DFT results

Task: estimate the HSE result for Pb substituting for As (site 1 of 3) in Y2IrNi3As4 in P-4m2 (1 in 16).
Answer: DOS within ~0.4 eV of E_F 0.333 states/eV per atom

Task: estimate the rVV10 result for a two-dimensional structure of Nb2Sn3S7Se3 in Cm (2-layer-thick film) (remark: doubtful).
Answer: IP 5.8 eV

Task: estimate the HSE result for sulfur on the oxygen site (next to 2 Ca and 4 Sr) in Sr3CaO4 in Cmmm (1 of 16 replaced).
Answer: calculated widest gap in the density of states around E_F 4.527 eV and calculated E_LUMO − E_HOMO 4.527 eV

Task: estimate the r²SCAN result for a neutral Nb vacancy (3-fold site) in NbN in P-62m (36-atom cell).
Answer: average nearest-neighbor outward relaxation at the defect site 0.044 Å and greatest distance moved by any host atom 0.044 Å

Task: estimate the r²SCAN result for silver on the palladium site in BaSr3Pd in Pm-3m (x_Ag = 12.5%).
Answer: DOS within ~0.4 eV of E_F 0.839 states/eV per atom

Q: What does HSE give for the (010) NaTmS2O8 surface in P21/m (10.3 Å slab)?
A: The total magnetic moment per atom is 0.2 μB per atom.

Task: estimate the GGA-PBEsol result for Nb4Ni3PtSi8 in I-42m.
Answer: calculated bandgap energy 0.0 eV

Q: What does r²SCAN give for the (11-20) surface of Pb2CGe in R3m (8.1 Å film)?
A: The CBM depth below vacuum is 3.8 eV.

Q: What does r²SCAN give for a neutral chromium vacancy in Cr4SnSe8 in F-43m (26-atom simulation cell)?
A: The DOS within ~0.4 eV of E_F is 0.240 states/eV per atom, the spin polarization near the Fermi level is 71.76 %, the total spin magnetic moment of the cell is 17.94 μ_B and the maximum spin magnetic moment on a single atom is 3.050 μ_B.

Q: What does WC give for the (11-20) Ga2NAs surface in R3m (5.4 Å slab)?
A: The calculated bandgap energy is 0.3 eV.

Q: What does r²SCAN+SOC give for the (100) Y2ZrP3 surface in I4/mmm (5.8 Å slab)?
A: The DOS within ~0.2 eV of E_F is 0.432 states/eV per atom.

Q: What does r²SCAN give for the (101) Zr5Fe4Rh surface in P4/mmm (9.3 Å slab)?
A: The E_vac − E_F is 3.9 eV.